According to r2SCAN+rVV10, RbLiZnTe₂ (I4̄m2) (temperature: 300) has a max. principal κ_L (300 K, BTE, r2SCAN) of 2.10 W/(m·K), an average lattice thermal conductivity κ_L at 300 K without isotope scattering (Boltzmann transport equation, r2SCAN) of 1.76 W/(m·K), a r2SCAN BTE 4ph share of heat-carrying phonon scattering at T = 300 K of 19.0 %, a phonon mean free path at which the normalized cumulative κ_L reaches 0.5 (BTE with r2SCAN, T = 300 K) of 14.0 nm, a phononic thermal conductivity κ_ph parallel to the crystallographic a axis at 300 K from the BTE at the r2SCAN level of 2.10 W/(m·K) and a phonon thermal conductivity along b at 300 K from r²SCAN Boltzmann transport calculations of 2.10 W/(m·K).
At the r²SCAN level, LaLuO3 (Pnma) shows a max. principal κ_L (300 K, BTE, r2SCAN) of 2.87 W/(m·K).
According to r²SCAN, CuBe₂GaTe₄ (I4̄) (temperature: 300) has a max. principal κ_L (300 K, BTE, r2SCAN) of 18.11 W/(m·K), an average lattice thermal conductivity κ_L at 300 K without isotope scattering (Boltzmann transport equation, r2SCAN) of 18.49 W/(m·K), a r2SCAN BTE 4ph share of heat-carrying phonon scattering at T = 300 K of 8.9 %, a phonon mean free path at which the normalized cumulative κ_L reaches 0.5 (BTE with r2SCAN, T = 300 K) of 224.1 nm, a phononic thermal conductivity κ_ph parallel to the crystallographic a axis at 300 K from the BTE at the r2SCAN level of 18.11 W/(m·K) and a phonon thermal conductivity along b at 300 K from r²SCAN Boltzmann transport calculations of 18.11 W/(m·K).
According to r2SCAN+rVV10, CaIr2P2 (P3221) has a max. principal κ_L (300 K, BTE, r2SCAN) of 6.75 W/(m·K).